Computed values

Compound; Symmetry; Case; Theory; Remark; Result
InGaZnO4; P2/m; Ir on Ga's site, with its cations ordered, net spin 1 μB at charge +1 and 2 μB at charge 0; DD-r2SCAN; "a lower electronic state was found; such barriers missed their lab check, and real ones can be far lower"; "non-radiative electron-capture barrier by Marcus theory, starting from charge state +1 0.01 eV; classical activation energy for hole capture at charge 0, from the CC diagram 0.53 eV; Marcus barrier for valence-band hole capture by the 0 charge state 0.39 eV"
the reaction TiCpCl* → TiCl* + (Cp)* on Si-terminated C54-TiSi2(111); -; -; RPBE//rev-vdW-DF2; "this method puts whole depositions too far uphill; the surface itself rearranges"; surface reaction energy ΔE, each adsorbate in its own cell 0.44 eV
pre-reaction adduct of HfI4 with the OSiH2OSiH2OSiH2OSiH2 ring en route to Hf(OSiH2OSiH2OSiH2OSiH2I)I3 in the gas phase; -; "singlet; second reactant: a molecular model of a siloxane ring of four Si; surface modeled: silica"; ωB97M-V//ωB97X-D3(BJ); not checked against measurements; enthalpy relative to the separated reactants at 298 K -40.3 kJ mol⁻¹
Y-doped wurtzite AlN with Y on 16.7% of cation sites; -; (0001) film at -3% biaxial strain, one quasi-random Al40Y8N48 cell, single domain; DFT (LDA); the same calculation in r2SCAN+rVV10 missed its lab check; effective d33 of a film clamped by its substrate, along the film normal 3.70 pm/V
substitutional B on the Se site in freestanding 2H-MoSe2 monolayer; -; -; hybrid DFT (HSE06); such sites, shapes and spins missed their lab check; "net spin magnetic moment (q = -1) 0.0 μ_B; B–Mo bond length to the nearest neighbor (q = -1) 2.11 Å; QB(B) at q = -1 -0.32 e"
gas-phase oxidative addition Ir(EtCp) + NH3 → IrH(EtCp)(NH2); -; -; transition-state theory with Eckart tunneling on PW6B95-D3(BJ)//ωB97X-D3(BJ); "the same calculation in ωB97M-V missed its lab check on rates; in ωB97M-V at 300 °C it's limited by collisions, so only an upper bound; needs a change of spin, so may be far slower; overstated, as the saddle lies below the reactants; may be far slower at low pressure; strong spin-orbit coupling is left out"; "log10 k_HPL (triplet pathway, T = 100 °C, k in cm³/molecule/s) -9.3; log10 k_HPL (triplet pathway, T = 200 °C, k in cm³/molecule/s) -9.2; log10 k_HPL (triplet pathway, T = 300 °C, k in cm³/molecule/s) -9.2; log10 k_HPL (triplet pathway, T = 400 °C, k in cm³/molecule/s) -9.3"
alpha-gallium nitride; -; Ir_i defect, net spin 1 μB at charge +2 and 0 μB at charge +1; DD-r2SCAN; "one charge is never the lowest (negative U); such values missed their lab check"; "Eem for electron capture at q = +2 (vertical, if radiative) 1.86 eV; E_opt (vertical), electron photoionization to the conduction band from charge +1 3.09 eV; vertical photoluminescence energy for hole capture at charge +1 0.60 eV; E_abs for hole photoemission to the valence band from q = +2 (vertical) 1.83 eV"
the first transition state in the aqueous cleavage of the Si-O bond of Si(OH)2F-OSiH3 (a cluster model of SiO2) by water (helped by H3PO4); -; "3 further explicit waters, etchant at 1 mol/L, associative path; at this point: Si-O forms"; B3LYP-D4/C-PCM; -; "Si–O_LG distance (LG: leaving group) 1.618 Å; absolute value of the imaginary frequency 164 cm⁻¹; forming Si–O bond distance 2.279 Å; entering group–reaction centre–leaving group angle 83 deg"
cleavage of the SiF2Br–I bond in gas-phase SiF2BrI; -; -; CCSD(T)//ωB97X-D3(BJ); not checked against measurements; bond dissociation energy D_0 3.22 eV
amorphous In-Ga-Zn oxide (In:Ga:Zn = 2:2:1); -; O atom (bonded to 1 In, 1 Ga and 2 Zn at 1.87 to 2.27 Å), defect-free, quenched sample 6; HSE06 on r2SCAN geometries; "such values missed their lab check; a learned potential made the glass"; ¹⁷O quadrupolar coupling constant C_Q -3.77 MHz
4H-silicon carbide; No. 186; B_i defect, net spin 0 μB at charge +3 and 1 μB at charge +2, in a metastable form at charge +3; HISS + one-dimensional multiphonon theory with HSE06 coupling; "other routes probably dominate; the repulsion is overstated; such values missed their lab check badly, and real capture can be far faster"; hole-capture cross section of the +2 charge state at 300 K, direct multiphonon process 2.3e-23 cm²
theta-alumina; No. 12; V_O-F_O complex, in its lowest form at each charge; hybrid DFT (HSE06); "the supercell may bias an open shell's anisotropy; a charge isn't stable at this strain; not checked against measurements"; strain-induced shift in formation energy under +2% in-plane biaxial strain on (001), charge state q = 0 53 meV